First-principles data

compound & system & theory & remark & −E$_{form}$ per atom of the adsorbed cluster, relative to isolated adatoms (positive = stable) [eV] & E_(N−1) + E$_{1}$ − E$_{N}$ (adsorbed clusters and isolated adatom) [eV] \\
\hline
Cu_2 on unpassivated Si(100) p(2×2) (buckled-dimer reconstruction) & lowest form found, unreacted with the surface & PBEsol & the same calculation in r2SCAN+rVV10 missed its lab check; may include a change of the surface itself; an atom lies within the surface; includes the cost of raising sunken adatoms to the surface; the intact adatom is only metastable & -0.38 & -0.75 \\